Mg$_3$ZnO$_4$ (space group Cmmm), -0.8% uniaxial strain along [010] | rigid-ion Morse (force field) | wavenumber of the lowest-lying optical phonon at the Brillouin zone centre (negative if imaginary) 166.8 cm-1
CuSnO$_2$ (space group I4mm) | DFT (LDA) (remark: doubtful) | net spin moment 0.00 μ_B/atom
PbZnSSe (space group P3m1) | DFT-PBE | orientationally averaged effective hole mass (harmonic average) 0.487 m_e
Ba2ZrTiO6 (space group P4/mmm), +2.4% shear strain between [100] and [001] | optB88-vdW | orientationally averaged effective hole mass (harmonic average) 1.315 m_e
AlB$_5$N$_6$ (space group P$\bar{6}$2m), +3% uniaxial strain along [1-100] | DFT (LDA) | m$_e$* 0.94 m_e
Fe$_2$Co$_2$Au$_3$ (space group I4mm) | PET-OMat-S (machine-learned potential) | E$_{form}$ 0.12 eV per atom
Mn$_2$SeTe (space group P$\bar{6}$m2), -0.8% biaxial strain in the (0001) plane | rev-vdW-DF2 | largest local magnetic moment (spin contribution) 3.918 μ_B
orthorhombic LaYO3 (space group Pnma) | DFT-PBE | cell volume per atom 15.5 A^3/atom